Calculated properties

RbNaMgCl4 (I4mm) by DFT (PBEsol) (remark: without LO-TO splitting) => highest zone-center phonon 306 cm-1
Ga4AsPSb2 (I-4) by DFT-LDA => bulk modulus 67 GPa
Sn5Ge4Si (Imm2) by DFT-LDA => volume 27.8 Å³/atom
Ir₂Si₃ (P3̄m1) by DFT (PBEsol) => density of states within about 0.2 eV of the Fermi level 0.230 states/eV per atom, shear modulus (Hill average) 65.92 GPa, Young's modulus (Hill average) 180.0 GPa, elastic constant C11 304.2 GPa, elastic constant C12 194.4 GPa, elastic constant C13 170.5 GPa
PdNiSn₄ (P4/mmm) by DFT (PBEsol) => density of states within about 0.2 eV of the Fermi level 0.427 states/eV per atom, shear modulus (Hill average) 25.57 GPa, Young's modulus (Hill average) 70.26 GPa, elastic constant C11 123.8 GPa, elastic constant C12 78.41 GPa, elastic constant C13 76.07 GPa
NbVRh₄Sn₂ (Cmmm) by DFT-LDA (remark: not the ground state; doubtful: it includes the strain energy of another functional's geometry) => energy of mixing from VRh2Sn and NbRh2Sn in the I4/mmm structure 6.509 meV/atom
NbO (Pm3̄m), +3% biaxial strain in the (110) plane by HSE06 hybrid DFT => calculated band gap 0.00 eV [lab value: unstrained NbO (NaCl type, Pm-3m): band gap = 0 eV (a metal, no gap)]
Zr₃N₂ (R3̄m), at 1.5 GPa by PET-OMat-S (machine-learned potential) => lowest optical phonon at the zone centre (negative if imaginary) 108.7 cm⁻¹